DFT results

two-step (AB) thermal ALD of Ir on single-crystal Ir(111), A = IrCl(CO)3, B = N2H4, doses: 10 Pa for 2 s then 100 Pa for 10 s, with 5 s purges; a mean-field microkinetic model on optB88-vdW//rev-vdW-DF2 (worse than guessing on published processes) (remark: this model missed its lab check; the model has no sink for the precursor's carbon, so any that stays limits growth; unlimited, CVD-like growth from an endless supply of gas); net GPC (Ir, 300 °C): 41 atoms/nm²; net GPC (Ir, 400 °C): 2000 atoms/nm²